Simulation summary

Calculations on the etch step (*O)3Si(OH) + SF4(g) → (*O)3SiF + SF3(OH)(g) (SF4 replacing OH) on α-cristobalite SiO2(101) with 4.9 Q3 silanols per nm² (1.63 nm² cell) with ωB97M-V//r2SCAN+rVV10 (remark: r2SCAN+rVV10 missed its lab check on barriers) yield a reaction barrier with respect to the adsorbed reactant of 1.02 eV, an energy of the transition state relative to the isolated reactants of 0.56 eV, an Ea,rev (from the adsorbed products) of 1.03 eV and an overall energy barrier, desorption included (largest energy rise from any state to any later state) of 1.02 eV.